When a surface Ga atom (bonded to 2 O and 2 F, and to Cl of the adsorbate; 1.2 Å below the adsorbate-free surface's top heavy atom; one of 2 alike) beside reacted SiMe3Cl (split into C3H9Si (on F) and Cl (on Ga)) on fluorinated β-Ga2O3(010) with 2.9 terminal F/nm² and 8.7 bridging F/nm² (coverage 0.73 per nm²) is calculated with r2SCAN on r2SCAN+rVV10 geometries (remark: the surface is metastable, as it has a lower form; other products may be lower), the ground-state QTAIM charge of Ga is 1.97 e and the QTAIM charge of Ga in the presence of the core hole, including the hole's charge is 2.33 e.